compound & system & theory & remark & quadrupole coupling C_Q of ⁷¹Ga [MHz] \\
\hline
amorphous In-Ga oxide (In:Ga = 1:5) & Ga atom (bonded to 4 O at 1.88 to 1.90 Å), defect-free, quenched sample 5 & HSE06 on r2SCAN geometries & such values missed their lab check; a learned potential made the glass & -17.5 \\
amorphous gallium zinc oxide with an atomic Ga:Zn ratio of 5:1 & Ga atom (bonded to 5 O; 3.77 Å from the defect) at an O vacancy holding two H (charge 0; as two H on metals; the missing O was bonded to 3 Ga; nearest metals Ga at 1.8 Å, Ga at 2.1 Å, Ga at 2.2 Å, Ga at 3.1 Å and Zn at 3.4 Å) & LAK on r2SCAN geometries & such values missed their lab check; a learned potential made the glass & -20.9 \\
amorphous indium gallium oxide with an atomic In:Ga ratio of 1:2 & Ga atom (bonded to 4 O at 1.82 to 1.91 Å), defect-free, quenched sample 7 & HSE06 on r2SCAN geometries & such values missed their lab check; a learned potential made the glass & -24.3 \\
In-Ga-Zn oxide (amorphous, 1:4:1 metal atomic ratio) & Ga atom (bonded to 4 O at 1.85 to 1.89 Å), defect-free, quenched sample 3 & HSE06 on r2SCAN geometries & such values missed their lab check; a learned potential made the glass & 17.6 \\